polar o-Hf0.5Zr0.5O2 co-doped on the cation sublattice with In (12.5%) and Nb (12.5%), stress-free, one quasi-random Hf12Zr12In4Nb4O64 cell, uniform polarization reversal with the polar and spacer layers swapping roles | r2SCAN meta-GGA (remark: not checked against measurements; another path to the same state is lower) | ferroelectric switching barrier 36.6 meV per formula unit